Calculated properties

| formula | symmetry | system | theory | remark | computed largest energy gap near the Fermi level [eV] | computed energy gap between occupied and unoccupied states [eV] |
|---|---|---|---|---|---|---|
| ZrSn3SSe7 | #1 | N incorporated on the Se sublattice (N_Se) (site 1 of 7), 1/14 substitution | r2SCAN+D3(BJ) | doubtful: it relaxed to a cell whose proportions differ from the given one's by over 8% | 0.442 | 0.000 |